DFT results

compound	case	method	remark	core-level W 4f7/2 binding energy (from the Fermi level, calibrated to one measured line) [eV]	core-level W 4f7/2 binding-energy shift (relative to the substrate's own line) [eV]
clean (110) surface of tungsten	surface W atom (bonded to 10 W, and to N of the adsorbate; 0.2 Å above the adsorbate-free surface's top heavy atom; one of 3 alike) beside intact adsorbed SiH(NMe2)3, at a coverage of 0.88/nm²	PBEsol ΔSCF on r2SCAN+rVV10 geometries	its lab check passed, but had no case like this; at best metastable, as a reacted form is lower	31.36	-0.03